Calculated properties

Ti2Ta3Nb3C4 in P3m1, -1.5% uniaxial strain along [0001] by PW91+SOC (remark: doubtful) -> density of electronic states g(E) within roughly 0.4 eV on either side of the Fermi level 0.580 states/eV per atom
In5GaNAs5 in P3m1, #156 by optB88-vdW -> density of electronic states g(E) within roughly 0.4 eV on either side of the Fermi level 0.133 states/eV per atom